First-principles data

S replacing Si at the (211) twin in C11b-structured WSi2, solute swapped for a Si atom 1.2 Å from the plane of the boundary, one per 0.85 nm² of boundary area by r2SCAN meta-GGA (remark: not checked against measurements) -> segregation energy from a substitutional site in bulk WSi2 (negative if bound) -1.31 eV